First-principles data

compound, symmetry, functional, remark, result
BaSrSn2Se4, P2/m, r2SCAN+rVV10, -, C46 16.9 GPa
SrRu2O6, P63/mcm, DFT (r2SCAN), -, C11 212 GPa; C12 121 GPa; C13 63.1 GPa; C33 112 GPa; C44 31.5 GPa
YRhPd4, Cmmm, DFT (r2SCAN), -, C44 63.7 GPa; C55 46.9 GPa; C66 62.1 GPa
NiRhZnGa, F-43m, DFT (r2SCAN), elastically unstable, C11 175 GPa; C12 198 GPa; C44 98.9 GPa